DFT results

rev-vdW-DF2 gives the band of the scissor of CH2 bonded to two C (mixed with the antisymmetric deformation of CH3 bonded to C; one mode per cell) at the reacting site after the step O-H* + Si(nPr)Cl3 → O-Si(nPr)Cl2* + HCl on a-SiO₂ (4.1 OH/nm²) (1.5 nm² supercell) (remark: such values missed their lab check in r2SCAN+rVV10; one small patch, and a learned potential made the glass; the product may have lower forms) a harmonic wavenumber of 1435 cm-1.
r2SCAN+rVV10 gives the reaction O-HfCl3* + H2O → O-HfCl2(OH)* + HCl (co-reactant's ligand exchange; following O-H* + HfCl4 → O-HfCl3* + HCl; the grafted Hf is bonded to two O and one OH of the surface; one surface proton has also moved) on hydroxylated monoclinic HfO₂(001) with 7.6 bridging OH/nm² (surface cell area 1.06 nm²) a zero-point correction to the adsorption energy before reaction of 0.11 eV and a zero-point correction to the reaction energy (from the separated reactants to the separated products) of -0.08 eV.
HSE06 ΔSCF on r2SCAN+rVV10 geometries predicts that an F atom (bonded to Si of the surface) of reacted NF3 (split into N2 (with N from the slab, with no bond to the surface), 2 × F (on Si) and HF (with H from the slab, with no bond to the surface)) on a-Si₃N₄ with 4.3 NH₂/nm² and 4.3 NH/nm² (adsorbate coverage of 0.86 per nm²) (remark: not checked against measurements; one small patch, and a learned potential made the glass; the surface is metastable, as it has a lower form; other products may be lower) has a core-level F 1s binding-energy shift (relative to F bonded to N in gaseous NF3) of -4.92 eV.
PBEsol on r2SCAN geometries predicts that shear displacement of 1/2[1-10] across the (111) slip plane in cubic indium phosphide (InP) [#216] (shuffle set, free-electron concentration of 10×10²⁰ cm⁻³) (remark: not checked against measurements) has a unstable stacking fault energy (relaxed only along the normal) of 678 mJ/m².
rev-vdW-DF2//r2SCAN+rVV10 gives the reaction AsH3(g) + Cl* → AsH2* + HCl(g) (exchange with a surface group; the two bonds swap partners) at a surface Ge atom next to Ge on Cl/Si(001)-(2×1) (surface cell area 2.36 nm²) (remark: not checked against measurements; includes a rearrangement after desorption) a desorption energy of the gaseous product of -0.21 eV.
HSE06 predicts that the (Cl_S)_2 complex on adjacent sites across the thickness of a free-standing 2H-MoS₂ single layer (remark: not checked against measurements) has a formation energy when neutral (from Cl2 gas and α-S) of 2.37 eV.
HSE06+D3(BJ) gives interstitial H near the interface of amorphous HfO2 on monolayer MoS2 (0.3 Å into the monolayer MoS2 from interface 1, bonded to 1 O at charge +1, bonded to 1 Hf at charge -1) (remark: one site in one model; this method missed its lab check) an isotropic Mo-95 hyperfine coupling of the atom with the most spin (charge state 0) of 41.2 MHz.
HSE06 predicts that Ge on In's site next to N on O's site in bixbyite In2O3 [Ia-3] (charge +3, spin 1/2, on the In site with 6 O at a mean 2.19 Å, about C1 symmetry, nucleus: In with 5 O at 2.12 to 2.15 Å, 2.88 Å from the atom with the most spin) (remark: the isotropic part lacks core polarization) has a principal ¹¹⁵In hyperfine value (smallest in size) of -15.3 MHz, a principal ¹¹⁵In hyperfine value (middle in size) of -18.9 MHz and a principal ¹¹⁵In hyperfine value (largest in size) of -19.4 MHz.
scalar-relativistic CCSD(T) gives an isolated system of one neutral cesium atom and one neutral thallium atom (lowest-lying state found, measured from the free-atom dissociation limit) (remark: not checked against measurements; lacks spin-orbit coupling, which matters here) an interaction energy (2 Å apart) of 10.09 eV, an interaction energy (2.2 Å apart) of 5.202 eV, an interaction energy (2.4 Å apart) of 2.559 eV, an interaction energy (2.6 Å apart) of 1.125 eV, an interaction energy (2.8 Å apart) of 0.373 eV and an interaction energy (3 Å apart) of 0.013 eV.
ωB97M-V//r2SCAN+rVV10 gives the reaction La* + Hhfac(g) → La(hfac)* + H* (on O) at a top La atom (originally bonded to 6 O) on clean hexagonal La₂O₃(0001) surface (surface unit cell of 1.20 nm²) (remark: not checked against measurements) a reaction energy of the ligand's uptake of -2.45 eV.
harmonic transition-state theory on r2SCAN+rVV10//rev-vdW-DF2 gives *MoO(CH₂CHCH₂) → *Mo(CH₂CHCH₂) + *O over Mo(110) (remark: the same calculation in rev-vdW-DF2 missed its lab check on barriers) a log10 of the forward rate constant in s⁻¹ (200 °C) of 3.7, a log10 of the forward rate constant in s⁻¹ (300 °C) of 5.4, a log10 of the forward rate constant in s⁻¹ (400 °C) of 6.6 and a log10 of the backward rate constant in s⁻¹ (300 °C, per site at unit coverages) of 6.0.
HSE06 predicts that an O–N defect pair (O_C–N_C) in diamond (carbon) (most favourable atomic arrangement for each defect charge) has a lowest principal value of the elastic dipole (positive if it expands the crystal) (charge 0) of -7.8 eV, a middle principal value of the elastic dipole (positive if it expands the crystal) (charge 0) of 14.0 eV and a highest principal value of the elastic dipole (positive if it expands the crystal) (charge 0) of 26.1 eV.
ωB97M-V//ωB97X-D3(BJ) gives the gas-phase dissociation Os(OH)4⁺ → Os(OH)3 + OH⁺ (remark: not checked against measurements) a dissociation energy at 0 K of 7.80 eV.
rev-vdW-DF2//r2SCAN+rVV10 predicts that the reaction SiMe3(NEt2) → SiMe3* + NEt2* (SiMe3(NEt2) = (diethylamino)trimethylsilane) on bare W(110) (1.13 nm² cell) (remark: not checked against measurements) has a reaction energy (from the separated reactants to the adsorbed products, with the surface annealed) of -2.09 eV.
ωB97M-V//ωB97X-D3(BJ) gives the gas-phase dissociative electron attachment e⁻ + AlMe2(NEtMe) → AlMe(NEtMe)⁻ + CH3 (remark: not checked against measurements) a thermochemical threshold energy at 0 K of 2.62 eV.
HSE06 predicts that a F–Sn defect pair (Fᵢ–Sn_Ga) in monoclinic IGZO (InGaZnO₄) [#10] (Ga and Zn ordered in rows, charge +1, spin 1/2, about Cs symmetry, nucleus: O with 2 Ga at 1.81 to 2.01 Å, with the most spin) has an isotropic ¹⁷O hyperfine coupling a of -35.6 MHz, an axial ¹⁷O hyperfine coupling b (A∥ = a + 2b) of -87.9 MHz, a quadrupole coupling eQVzz/h of ¹⁷O of -7.95 MHz, a field-gradient asymmetry η of 0.80, a net spin on the atom (in its Voronoi cell) of 0.536 electrons and a net s spin on the atom (in its PAW sphere) of 0.008 electrons.
r2SCAN ΔSCF on r2SCAN+rVV10 geometries predicts that an O atom (bonded to 2 Si of the surface) of reacted N2O (split into N2 (with no bond to the surface) and O (on Si)) on Si(100)-(2×1), with one OH and one H on each dimer, and every OH on the same side of the row (coverage 0.85 per nm²) (remark: other products may be lower) has a core-level O 1s binding energy (from the vacuum level of the adsorbate-free surface, calibrated to one measured line) of 535.75 eV.
PBEsol gives randomly distributed substitutional C on Si sites in cubic cobalt monosilicide (CoSi) [#198] (c = 6.2/100 per lattice site, or 12% relative to Si sites only) a typical distance from C to the nearest C of 3.10 Å, a typical distance from C to the nearest Si of 2.58 Å, a typical distance from C to the nearest Co of 1.94 Å, a typical distance from Si to the nearest Si of 2.65 Å, a typical distance from Si to the nearest Co of 2.25 Å and a typical distance from Co to the nearest Co of 2.54 Å.
PBEsol ΔSCF on r2SCAN+rVV10 geometries gives a surface Al atom (bonded to 3 O and H; 0.3 Å above the adsorbate-free surface's top heavy atom) beside intact adsorbed SiHMe3 on clean α-Al₂O₃(0001) (adsorbate coverage of 0.73 per nm²) (remark: its lab check passed, but had no case like this; its calibration, in a metal, may not carry over; at best metastable, as a reacted form is lower) a core-level Al 2p3/2 binding energy (from the vacuum level of the adsorbate-free surface, calibrated to one measured line) of 78.42 eV.
B2GP-PLYP-D3(BJ)//ωB97X-D3(BJ) predicts that the loss of H⁻ from SnH₂ on gas-phase electron attachment to leave neutral SnH (remark: not checked against measurements) has a thermochemical threshold energy at 0 K of 1.99 eV.
PBE0-D3(BJ)//ωB97X-D3(BJ) predicts that gas-phase Sn(NCO)₄ fragmentation yielding Sn(NCO)₃ and NCO (remark: not checked against measurements) has a bond dissociation energy at 0 K of 3.47 eV.
r2SCAN+rVV10 gives the reaction Hf(NEtMe)4 → Hf(NEtMe)3* + NEtMe* (with further changes of bonds; Hf(NEtMe)4 = tetrakis(ethylmethylamido)hafnium) on hydroxylated m-ZrO₂(-111) with 4.5 bridging OH/nm² (1.33 nm² surface unit cell) (remark: not checked against measurements; other bonds change too) a reaction energy (from the separated reactants to the adsorbed products, with the surface annealed) of -4.53 eV.
r2SCAN gives a Ga atom (bonded to 4 O; to 5 O without the defect; 2.05 Å from the defect) at an O vacancy (charge +2; the missing O was bonded to 3 Ga; nearest metals Ga at 2.0 Å, Ga at 2.1 Å, Ga at 2.2 Å, Ga at 2.9 Å and Ga at 3.5 Å) in non-crystalline In–Ga–Zn oxide with [In]:[Ga]:[Zn] = 1:4:1 (remark: not checked against measurements; a learned potential made the glass; includes a lasting rearrangement of the glass; without the cell's charged background, about 0.2 eV higher per unit of positive charge; with the core hole its sign may differ) an initial-state Ga 1s binding-energy shift (relative to its element's mean in the defect-free film) of 0.61 eV and an initial-state Ga 1s binding-energy shift (relative to the same atom without the defect) of 0.50 eV.
LDA predicts that anatase TiO₂ co-doped with 1 Ga substituting for Ti and 1 interstitial H per 16 formula units (energetically preferred among sampled configurations, mechanically free, P1 structure, axes a ≤ b of the anatase parent cell) (remark: not checked against measurements; includes local shifts around the defects) has a mean polar displacement of Ti along a of 0.009 Å, a mean polar displacement of Ti along b of 0.006 Å, a mean polar displacement of Ti along c of 0.014 Å and an ionic polarization from formal charges of 2.1 μC/cm².
r2SCAN+rVV10 gives the reaction Si-O + H2O → Si-OH + H-O of one molecule with one Si-O bond in Na₂Si₂O₅ with an amorphous structure (one site chosen for a low-lying TS, bond length 1.57 Å, attacked Si neighbors: 4 O, leaving O neighbors: 1 Si + 3 Na, angles to the bond: 119°, 119°, 120°) (remark: barely checked against measurements; a learned potential made the glass; other bonds change too; probably about 0.2 eV too low, to judge by coupled cluster on molecules; the search is unsure in glasses with a metal; the attacked bond doesn't fully break) a transition-state energy (relative to the free gas and the empty glass) of 0.00 eV.
r2SCAN+rVV10 gives a single titanium atom on the (110) face of copper (remark: this method missed its lab check on metal adatoms; one such structure, met by chance) an adsorption energy from the free atom, once it has entered or rearranged the surface of -4.216 eV.
r2SCAN+rVV10 gives the reaction Si-N + H2O → Si-OH + H-N of one molecule with one Si-N bond in Hf₂Si₂O₅N₂ with an amorphous structure (at one 1.78 Å bond picked for a low transition state and for a low product, with the attacked Si bonded to 3 O and 1 N, and the leaving N to 3 Si at angles of 116° and 120° to the bond) (remark: this method missed its lab check on reaction energies; a learned potential made the glass; the search is unsure in glasses with a metal) a free energy of reaction (each gas at 1 bar, 25 °C) of -1.80 eV, a free energy of reaction (each gas at 1 bar, 400 °C) of -1.15 eV and a free energy of reaction (each gas at 1 bar, 900 °C) of -0.32 eV.
r2SCAN+rVV10 predicts that bis(cyclopentadienyl)dihydridomolybdenum adsorbed on amorphous WO₃, OH coverage 4.1 nm⁻² (native WOx model) (1.46 nm² surface unit cell) (remark: not checked against measurements; one patch of a glass that a learned potential made) has a molecular adsorption energy (negative if bound) of -1.35 eV.
LDA on r2SCAN+rVV10 geometries predicts that a shorted capacitor of wurtzite AlN (0001) between Au(111) electrodes (8 cation planes thick, fcc Au strained to fit the film, abrupt single-domain model) (remark: the same calculation in r2SCAN+rVV10 missed its lab check; the electrode is strained by up to 6.6%; includes any change in the interface's bonding) has a change in the electron barrier on polarization switching (pointing away from the electrode minus toward it) of 1.06 eV.
RPBE + transition-state theory with r2SCAN vibrations gives CoSi2 [Fm-3m] (stoichiometric crystal) (remark: the same calculation in r2SCAN missed its lab check on diffusion in compounds; a lower path may exist) a Arrhenius activation energy at 300 °C of the net-transport (not tracer) diffusivity of whole formula units of 3.42 eV.
PBEsol predicts that AlN (wurtzite), Mg content 16.7% and Ta content 8.33% of cation sites ((0001)-oriented film at 0% epitaxial strain, biaxial, one Al₃₆Mg₈Ta₄N₄₈ special quasirandom structure, uniform switching through the hexagonal layered (h-BN-type) phase) (remark: the same calculation in r2SCAN+rVV10 missed its lab check; real films switch at far lower fields) has an intrinsic coercive field from the path's steepest slope (forward) of 27.1 MV/cm and an intrinsic coercive field from the path's steepest slope (backward) of 25.5 MV/cm.
r2SCAN gives wurtzite-structure Al₀.₆₇Sc₀.₃₃N with 16.7% of its cation sites occupied by In (cell and ions relaxed to zero stress, one Al₂₄Sc₁₆In₈N₄₈ SQS cell, single ferroelectric domain) (remark: not checked against measurements) an elastic constant C11 of 282 GPa, an elastic constant C12 of 139 GPa, an elastic constant C13 of 124 GPa, an elastic constant C33 of 209 GPa and an elastic constant C44 of 87 GPa.